r2SCAN+rVV10//rev-vdW-DF2 gives an adlayer of MoCp on Si-terminated hexagonal MoSi2(10-11) (A = 1.07 nm²) (remark: not checked against measurements; the surface itself rearranges; at best metastable in rev-vdW-DF2) an average formation energy per adsorbate at a coverage of 3.7 nm⁻², relative to bulk Mo and gas-phase CH4 and H2 of 5.16 eV.
RPBE//rev-vdW-DF2 predicts that CH2CHCH2(ads) on Ru(0001) (A = 1.02 nm²) has an average formation energy per adsorbate with respect to CH4 and H2 gases, 6.9 adsorbates/nm² of 4.25 eV.